formula	space group	case	functional	remark	result	experiment
CrMo3S4Se4	P3m1, no. 156	Sb dopant on a Mo site (Sb_Mo) (next to 6 S), site fraction 1/9	r2SCAN+rVV10	-	substitutional energy 5.13 eV	-
Ga3PAsSb	P3m1	(11-20) surface, 4.1 Å film	PBE	-	electron affinity 3.49 eV	-
GaS	-	sheet	revPBE+D3(BJ)	-	ionization potential 6.17 eV	-
AlAsGaN	R3m, no. 160	neutral antisite Al on the Ga sublattice (Al_Ga), 28 atoms per supercell	PBE+D3	-	density of states N(E) averaged over approximately E_F ± 0.4 eV 0.157 states/eV per atom	-
GeSSeSn	Pmc21, no. 26	atomically thin sheet, layer number N = 1	LDA	doubtful	cleavage energy E_cl 0.54 J/m2	-
HfSTe	-	atomically thin sheet	PBEsol	doubtful	electron work function 4.78 eV	-
MnRuP2	Pmn21	(100) surface, 4.4 Å film	PBEsol	doubtful	density of states N(E) averaged over approximately E_F ± 0.2 eV 1.118 states/eV per atom	-
AlBN2 (11-20)	R3m, no. 160	7.1 Å thick	PW91	-	calculated energy band gap 1.98 eV	-
Al3As2Sb (11-20)	P3m1, no. 156	4.1 Å thick	PBE	doubtful: it includes the strain energy of another functional's geometry	surface energy 0.48 J/m2	-
β-N4Si3	-	neutral Si monovacancy (V_Si), 28-atom supercell, Si-rich conditions	PBE+D3	doubtful: it includes the strain energy of another functional's geometry	defect formation enthalpy ΔH_f 11.16 eV	-
HfO8Zr3	I-42m, no. 121	neutral Zr monovacancy (V_Zr) (site 1 of 2), 24-atom supercell, elemental reference states	LAK	doubtful: it includes the strain energy of another functional's geometry	defect formation enthalpy ΔH_f 18.47 eV	-
PtNiSi2	Pmc21	(010) surface, 17.6 Å film	PBEsol	-	electron work function 4.60 eV	-
Ga2NP (11-20)	P3m1, no. 156	5.3 Å thick	PET-MAD-S 1.6 (machine-learned potential)	-	surface energy 0.68 J/m2	-
AlGaS3	P-1, no. 2	neutral Ga monovacancy (V_Ga), 30-atom supercell, elemental reference states	PBEsol	doubtful: it includes the strain energy of another functional's geometry	defect formation enthalpy ΔH_f 3.86 eV	-
As4AuPt3Sr4	P63/mmc, no. 194	-	PBE	-	E_f -0.99 eV/atom	-
fluorite F2Sr (110)	Fm-3m, no. 225	10.0 Å thick	LDA	-	ionization potential 6.76 eV	F2Sr (Fm-3m): ionisation energy 10.96 eV (printed as work function, Fermi energy plus half the gap)
HfN2Ti (11-20)	P-6m2, no. 187	7.6 Å thick	PBEsol	doubtful: it includes the strain energy of another functional's geometry	surface energy 3.01 J/m2	-
diamond cubic Si (111)	-	d_slab = 12.6 Å, hydrogen termination	PBEsol	-	ionization potential 4.75 eV	-
Al2S3 (0001)	R-3c, no. 167	8.2 Å thick	PBEsol	-	calculated energy band gap 2.36 eV	bulk Al2S3 (α, P61): band gap 4.1 eV (300 K)
AlMg4Sb (11-20)	R-3m, no. 166	7.0 Å thick	LDA	-	density of states N(E) averaged over approximately E_F ± 0.2 eV 0.444 states/eV per atom	-
Ni3Te2 (001)	P21/m, no. 11	15.2 Å thick	PBE	-	nearest-neighbor distance averaged over all atoms 2.513 angstrom; film thickness (nucleus to nucleus) 13.59 angstrom; shortest nearest-neighbor distance 2.437 angstrom	-
AlMg	P2/m, no. 10	Li dopant on a Mg site (Li_Mg) (13-fold site), doped with 5.56% lithium	PBE	-	density of states N(E) averaged over approximately E_F ± 0.4 eV 0.392 states/eV per atom	-
C2SiSn (11-20)	R3m, no. 160	8.3 Å thick	PET-OMat-S (machine-learned potential)	-	surface energy 1.78 J/m2	-
O4TiV (010)	Pmn21, no. 31	3.7 Å thick	HSE06+D3(BJ)-ATM	doubtful: the step to a band edge, which was taken from another method's bands, may not hold here	calculated energy band gap 2.46 eV	-